Formula, Space group, Case, Functional, Remark, Result
orthorhombic Ca2PtPd3Si4, #21, "Bi(Si) defect (site 3 of 3), 1 in 12", r2SCAN+SOC, doubtful: it includes the strain energy of another functional's geometry, substitution energy E_sub 1.11 eV
(0001) hexagonal Au3Ag surface, #194, 9.6 Å film, DFT (PBEsol), -, surface energy γ 0.97 J/m2
Li3RuO4, P2/c, "neutral O vacancy (next to 4 Li and 2 Ru), 32-atom cell", HSE06 hybrid DFT, -, mean radial displacement of the defect's first coordination shell (positive outward) 0.083 angstrom; maximum change in position of a host atom 0.222 angstrom
tetragonal Sc3Zn2Ga, #123, "neutral v(Sc) defect (next to 4 Ga and 4 Zn), 24-atom cell", HISS, -, DOS near E_F (about ±0.4 eV) 0.486 states/eV per atom
hexagonal V2CrB6, #191, -, r2SCAN meta-GGA, doubtful: it includes the strain energy of another functional's geometry, formation energy from the elements -0.62 eV atom⁻¹
tetragonal Co2NiCu2, #107, -, MACE-MPA-0 (machine-learned potential), without LO-TO splitting, highest Γ-point phonon frequency 245 cm⁻¹
monoclinic Cd2Hg2ZnSe4S, #8, -, HSE06 hybrid DFT, -, mean S–neighbor distance (4 nearest neighbors) 2.501 angstrom; mean Se–neighbor distance (4 nearest neighbors) 2.635 angstrom
YNi3Zn2, Cmmm, "neutral Ni vacancy (12-fold site), 36-atom cell", DFT-LDA, -, DOS near E_F (about ±0.4 eV) 0.643 states/eV per atom
(1 1 0) tetragonal HfTi4C5 surface, #139, 4.4 Å film, DFT (PBEsol), -, surface energy γ 1.98 J/m2
(0 0 1) orthorhombic RuRh5Al6 surface, #71, 12.6 Å film, r2SCAN meta-GGA, -, computed band gap 0.00 eV
monoclinic Gd2Si2O7, #14, -, r2SCAN meta-GGA, -, largest local spin magnetic moment μ_spin 6.921 Bohr magnetons
orthorhombic NaSnBr3, #36, "2D slab, 1 layer", r2SCAN+rVV10, -, cleavage energy 0.16 J/m2
(1 1 0) orthorhombic Ca4AuSnN2 surface, #38, 5.7 Å film, v2-sregTM, -, ionisation energy 2.81 eV
monoclinic Y2GaGe2, #12, -, HSEsol, -, computed band gap 0.00 eV
trigonal Ga3Al5N7P, #156, "Si(Al) defect (site 2 of 5), 1 in 15", PBEsol+D3(BJ), doubtful: it includes the strain energy of another functional's geometry, substitution energy E_sub 2.12 eV
trigonal MgRh3In2, #164, "Pb(In) defect, 1 in 12", r2SCAN+rVV10+SOC, -, substitution energy E_sub 0.96 eV
tetragonal La2Fe2GeSi, #99, "neutral Fe(Ge) defect, 24-atom cell, from the pure elements", r2SCAN+rVV10, "doubtful: the cells may be in different spin or electronic states, so their differences needn't come from the stated change", defect formation enthalpy ΔH_f 1.07 eV
L12 VRh3, -, "Au(Rh) defect, 1 in 24", MACE-MPA-0 (machine-learned potential), -, substitution energy E_sub 0.78 eV
tetragonal CaRuRhC2, #119, "Ag(Ru) defect, 1 in 5", HSE06 hybrid DFT, -, substitution energy E_sub 2.88 eV
rhombohedral Mg2FeCo3, #166, "neutral v(Fe) defect, 24-atom cell, from the pure elements", rev-vdW-DF2, doubtful: it includes the strain energy of another functional's geometry, defect formation enthalpy ΔH_f 1.25 eV
tetragonal Mg2SiO4, #141, "As(Mg) defect, 1 in 8", HSE06 hybrid DFT, -, substitution energy E_sub 7.66 eV
tetragonal Mg2HgZnS4, #121, -, MACE-MPA-0 (machine-learned potential), -, elastic modulus C44 30.56 GPa; VRH Poisson's ratio 0.338; polycrystalline longitudinal sound velocity 4.661 km s⁻¹; isotropic aggregate V_S 2.306 km s⁻¹; Debye temperature from elastic constants 269.9 K
rhombohedral YSc2Pd4In, #166, "Hf(Y) defect, 1 in 4", mBEEF, -, DOS near E_F (about ±0.4 eV) 0.540 states/eV per atom
(1 0 0) monoclinic Cu2InAlS2Se2 surface, #5, 8.3 Å film, r2SCAN+SOC, doubtful: it includes the strain energy of another functional's geometry, surface energy γ 0.97 J/m2
(1 1 1) cubic Y6Al2O surface, #225, 16.4 Å film, HISS, doubtful: it includes the strain energy of another functional's geometry, surface energy γ 1.08 J/m2
(0 0 1) orthorhombic CaPd2Sn surface, #59, 10.6 Å film, r2SCAN meta-GGA, -, computed band gap 0.00 eV
Na2BaSiSe4, I-42m, -, PET-OMat-S+D3(BJ) (machine-learned potential), -, formation energy from the elements -1.18 eV atom⁻¹
Mg2Au3Ag4, C2/m, "neutral Mg interstitial, 36-atom cell, from the pure elements", DFT (PBEsol), doubtful: a label or description may not fit the structure that was computed, defect formation enthalpy ΔH_f 2.01 eV
In4AlN2As3, R3m, -, r2SCAN+rVV10, -, DOS near E_F (about ±0.2 eV) 0.115 states/eV per atom
monoclinic Ga3AlN3As, #6, -, DFT-LDA, -, DOS near E_F (about ±0.4 eV) 0.051 states/eV per atom
MgVO3, Cmcm, "Sb substituting for Mg, 25% Sb", r2SCAN meta-GGA, -, average of the 5 shortest interatomic distances from the doping site 2.327 angstrom; relative change in volume per atom -0.845 %
(0 1 0) monoclinic Hf4NbC2N3 surface, #8, 4.5 Å film, HSE12s, -, computed band gap 0.00 eV